DFT-r2SCAN gives MoCu$_2$O$_3$ [#1] a net magnetic moment of 0.00 μB per atom.